{"compound": "Zr-W-V compound Zr2WV3", "space_group": "R-3m, #166", "method": "r2SCAN+rVV10+SOC", "volume [Å³/atom]": 16.8}
{"compound": "Y-Ni-Au compound YNi3Au2", "space_group": "P6/mmm, #191", "method": "LDA", "volume [Å³/atom]": 15.3}
{"compound": "Ru-Pt compound Ru5Pt3", "space_group": "Amm2, #38", "method": "HSEsol", "volume [Å³/atom]": 13.6}
{"compound": "Ru2Ni4AlGe5", "space_group": "I4/mmm", "method": "r²SCAN", "volume [Å³/atom]": 12.7}